Simulation summary

Within DFT (PBE), tetragonal ZnNiMn2 [P4/mmm] (ε_[100] = +1%, uniaxial) is found to have a calculated Eg of 0.0 eV.
HfZrO4 [P-4m2] (+0.8% uniaxial strain along [001]) was studied in GW (G0W0@LDA), where its calculated Eg equals 6.1 eV.
Within WC, hexagonal GeZn2O3 [P63mc] is found to have a calculated Eg of 0.8 eV.
Within r2SCAN meta-GGA, Sr3Hg2 [P4/mbm] is found to have a calculated Eg of 0.0 eV.
Within DFT (PBE), a 2D form of NbOBrI (biaxially strained in plane by -0.75%) is found to have a calculated Eg of 0.9 eV.
tetragonal Ta2Si3C5 [I-4m2] (under biaxial strain of -0.8% in the (001) plane) was studied in DFT (PBEsol), where its calculated Eg equals 0.0 eV.
tetragonal CrNbN2 [P4/mmm] was studied in DFT (PBEsol), where its calculated Eg equals 0.0 eV.
Cs2PtC2 [P-3m1] was studied in MS2, where its calculated Eg equals 1.2 eV.
monoclinic InBNBi [Cm] was studied in r2SCAN+rVV10, where its calculated Eg equals 0.0 eV.
Within revTPSS, rhombohedral Zn2Cd3S3Se2 [R3m] is found to have a calculated Eg of 1.3 eV.
Within GW (G0W0@PBE), hexagonal GaS [P-6m2] is found to have a calculated Eg of 2.3 eV. When GaS (P63/mmc) is measured, the band gap is 2.5 eV.
Within PBE0@PBE, zinc blende GeC [F-43m] (under biaxial strain of +2% in the (001) plane) is found to have a calculated Eg of 2.6 eV.
Within MS2, hexagonal SbNbBi2I2 [P-6m2] is found to have a calculated Eg of 0.0 eV.
Within HSEsol, orthorhombic Hf3ZrO8 [C222] is found to have a calculated Eg of 5.8 eV.
Within HSE06 hybrid DFT, cubic TiGe [F-43m] (in the unit cell of PbGe) is found to have a calculated Eg of 1.0 eV.
Within DFT (PBE), triclinic Pb4AsTe2Br [P-1] (chemically ordered, C2/m) (remark: doubtful: the gap is so narrow that the bands may be crossed or inverted) is found to have a calculated Eg of 0.1 eV.